DFT results

compound; space group; case; expt.; method; remark; surface energy σ [J m-2]
BiMg2GaN4; Pmn2_1; (210)-oriented surface; -; r2SCAN meta-GGA; -; 1.48
ScHf2NbCo8; R3m; (02-21)-oriented surface, ISPIN = 1; -; DFT (PBEsol); -; 2.76
Er3RuC4; Immm; (001) surface; -; r2SCAN meta-GGA; -; 1.72
Ti2Nb2C3; C2/m; (101) surface; -; r2SCAN meta-GGA; -; 2.20
CoRu3; P6_3/mmc; (0001)-oriented surface, ISPIN = 1; -; DFT-LDA; -; 3.10
Zn3In2S6; R3; (11-20) surface; -; r2SCAN+rVV10; -; 0.66
Pd3Ge; I4/mcm; (100)-oriented surface; -; r2SCAN+rVV10; -; 1.82
Ba2LuBiO6; R-3; (11-23) surface; -; r2SCAN meta-GGA; -; 1.11
Li6Au; Cmcm; (221)-oriented surface; -; DFT (PBEsol); -; 0.58
Bi2O2(BO3); Cmc2_1; (311)-oriented surface; -; r2SCAN+rVV10; -; 0.73
Pd5Si; C2/m; (011) surface; -; r2SCAN meta-GGA; -; 1.53
NdMgGa; P-62m; (11-21)-oriented surface; -; r2SCAN meta-GGA; -; 1.09
CdZn2O3; Cc; (010) surface; -; r2SCAN meta-GGA; -; 1.05
BaSn3; P6_3/mmc; (10-11)-oriented surface; -; r2SCAN meta-GGA; -; 0.35
delta-aluminium oxide hydroxide; Pmn2_1; (010)-oriented surface; AlO(OH) (boehmite, Cmcm): mean surface energy 0.5 J/m²; r2SCAN meta-GGA; -; 0.64
ZnAlSbTe; R3m; (10-11)-oriented surface; -; r2SCAN+rVV10; may be polar; 0.80
Sc5GeTe5; C2/m; (101)-oriented surface; -; r2SCAN+rVV10; -; 0.64
BaAgGa6; P4/mmm; (100)-oriented surface; -; r2SCAN meta-GGA; -; 0.77
Pt2Cu3; R-3m; (01-18)-oriented surface; -; r2SCAN meta-GGA; -; 1.79
K2BeSe2; Ibam; (010)-oriented surface; -; r2SCAN meta-GGA; -; 0.20
Ca3Cu4Si4; Immm; (001)-oriented surface; -; r2SCAN meta-GGA; -; 1.20
CaSc2S4; Pnma; (302) surface; -; r2SCAN+rVV10; -; 0.90
RbNaCrO4; P31c; (10-11)-oriented surface, ISPIN = 1; -; r2SCAN meta-GGA; -; 0.31
ScNb2B6; P6/mmm; (30-32) surface; -; r2SCAN meta-GGA; -; 2.69